Simulation summary

At the LAK on r²SCAN geometries level, a Ga atom (neighbours O at 1.83, 1.87 and 1.88 Å; H at 1.61 Å; nearest metal In at 3.01 Å; 1.61 Å from the defect) at an O vacancy holding one H (charge 0; as H on metal; the missing O was bonded to 2 Ga and 1 Zn; nearest metals Ga at 1.7 Å, Zn at 1.9 Å, Ga at 2.3 Å, Zn at 3.0 Å and In at 3.4 Å) in amorphous In-Ga-Zn-O (In:Ga:Zn = 2:1:2) (remark: not checked against measurements; a learned potential made the glass; it may ionize in a larger cell; the isotropic part lacks core polarization; this form is never the stable one in HSE06) shows an isotropic component of the ⁶⁹Ga hyperfine coupling tensor of -43.6 MHz, a principal value of A(⁶⁹Ga) with the smallest magnitude of -29.5 MHz, a principal value of A(⁶⁹Ga) with the second-largest magnitude of -50.0 MHz and a largest-magnitude ⁶⁹Ga A-tensor principal component of -51.3 MHz.
At the hybrid DFT (HSE06) level, a hafnium–germanium defect pair (HfZr–GeZr) in monoclinic zirconium dioxide (charge +1, spin 1/2, about C1 symmetry, nucleus: O with 3 Zr at 2.06 to 2.15 Å, 2.62 Å from the atom with the most spin) shows a smallest-magnitude principal value of the ¹⁷O hyperfine tensor of 1.00 MHz, an oxygen-17 hyperfine interaction tensor eigenvalue with the middle absolute value of 1.27 MHz, a ¹⁷O A-tensor eigenvalue of largest magnitude of -35.2 MHz and a core correction A_1c to the ¹⁷O Fermi-contact hyperfine coupling of 10.2 MHz.
According to hybrid DFT (HSE06), Zn on Ga's site next to a vacancy of As in zinc-blende GaAs (space group F-43m) (net spin 1 μB at charge -1 and 0 μB at charge -2) (remark: one charge is never the lowest (negative U); the carrier moves to other atoms on the way, and a lower barrier may exist; one vibration describes it poorly; such barriers missed their lab check, and real ones can be far lower) has a non-radiative hole-capture barrier by Marcus theory, starting from charge state -2 of 0.23 eV.
According to hybrid DFT (HSE06), a titanium atom occupying a hafnium lattice site (TiHf) in o-hafnia (space group Pca2₁) (charge -2, spin 1, about C1 symmetry, nucleus: O with 3 Hf at 2.11 to 2.17 Å and 1 Ti at 2.19 Å, 2.19 Å from the atom with the most spin) (remark: the electron may be partly the host's own) has a smallest-magnitude principal value of the ¹⁷O hyperfine tensor of 1.40 MHz, an oxygen-17 hyperfine interaction tensor eigenvalue with the middle absolute value of 1.96 MHz, a ¹⁷O A-tensor eigenvalue of largest magnitude of 3.17 MHz and a core correction A_1c to the ¹⁷O Fermi-contact hyperfine coupling of 0.26 MHz.
At the DFT (r2SCAN) level, an In atom (bonded to 5 O; 2.63 Å from the defect) at two interstitial H from a split H2 (charge 0; as one H on metal and a hydroxyl; the metals nearest to either H are Zn at 1.7 Å, In at 2.1 Å, In at 2.6 Å, In at 2.8 Å and In at 2.9 Å) in amorphous In-Zn oxide (In:Zn = 2:1) (remark: not checked against measurements; a learned potential made the glass; with the core hole its sign may differ) shows a ΔE_B(In 1s, initial state) with respect to the pristine-film In average of 0.41 eV and an initial-state In 1s core-level shift (CLS) from the same atom's binding energy in the pristine structure of 0.46 eV.
At the r²SCAN on HSE06 geometries level, an iron atom occupying a silicon lattice site (FeSi) in zinc-blende SiGe (an ordered alloy, charge 0, spin 2, about C3v symmetry, nucleus: Ge with 4 Si at 2.39 to 2.40 Å, 6.06 Å from the atom with the most spin, mean of 6 alike) (remark: a mean over unlike nuclei or directions) shows a local spin population from Voronoi analysis of 0.016 electrons.
According to G0W0@ωB97X-D3(BJ)//ωB97X-D3(BJ), gaseous HMe-amd (name: N,N'-dimethylacetamidine) has a negative of the energy of occupied level 13 relative to vacuum, counted from the highest, degenerate levels grouped of 18.4 eV.
At the DFT (r2SCAN) level, a (10-11) slab of Bi (bismuth) (space group R-3m) (A7 structure, 18.7 Å slab, stepped termination in a 9.06 × 9.80 Å surface cell at 62°, on one of the two slab faces, Bi atom 1.58 Å below the outermost atom) (remark: may depend on the slab's thickness) shows a QTAIM atomic charge of -0.01 e and a minimum Bi-Bi distance of 3.049 angstrom.